## Ge2OBr2 (space group C2/m)
HSE06 hybrid DFT results
computed minimum direct band gap: 3.46 eV
computed SOC-corrected band gap: 3.37 eV